Formula; Space group; Functional; Result
hexagonal Ge3As4; P6_3/m; r²SCAN; "D_calc 4.554 g/cm³; avg. NN distance rNN 2.468 Å; unit cell dimension a 10.38 Å; unit-cell edge length c 4.043 Å; ⟨d⟩ from the As site to its 3 NNs 2.479 Å"
monoclinic Hf2SnSSe5; Cm; rVV10; average distance from Se to its 3 nearest neighbors 2.742 Å